Computed values

Formula	Method	Surface energy [J/m²]
AuBe5-type ZrCu5 (211) surface	r2SCAN	1.86